PBEsol gives the band of the antisymmetric C-H stretch of CH3 bonded to Si (6 modes per cell) at the reacting site before the step O-SiMe3* + AlMe3 → O-AlMe2* + SiMe4 (earlier: SiMe3(NMe2) binds at O-H and loses NMe2 as HNMe2) on α-cristobalite SiO<sub>2</sub>(101) surface with 4.9 single silanol groups per nm² (cell area 1.6 nm²) a ⟨d⟩ of the stretching bonds of 1.104 angstrom. r2SCAN+rVV10 gives the band of the antisymmetric Ge-Si stretch of SiH bonded to two Ge and Si (mixed with the motion of the slab's own bonds; one mode per cell) at the reacting site after the step SiH2* → SiH* + H* (bridging neighbouring atoms of two dimers in one row (Ge and Ge)) on otherwise clean Si(001)-2×1, with its top layer of Ge (2.4 nm² cell) (remark: the product may have lower forms) a ⟨d⟩ of the stretching bonds of 2.396 angstrom, a longitudinal interatomic force constant (Cartesian IFC) of the bond of 6.6 eV/Å² and a proportion of the band due to the named motion of 69 %. rev-vdW-DF2 predicts that the band of the antisymmetric N-H stretch of weakly hydrogen-bonded NH2 bonded to Hf and Si (one mode per cell) at the reacting site before the step N-Hf(NH2)(NMe2)2* + NH3 → N-Hf(NH2)2(NMe2)* + HNMe2 (earlier: Hf(NMe2)4 binds at N-H and loses NMe2 as HNMe2, then NH3 replaces the grafted group's NMe2 with NH2, releasing HNMe2) on β-Si<sub>3</sub>N<sub>4</sub>(0001) surface terminated with 6.0 NH<sub>2</sub> and 6.0 NH per nm² (cell area 1.5 nm²) has a ⟨d⟩ of the stretching bonds of 1.026 angstrom.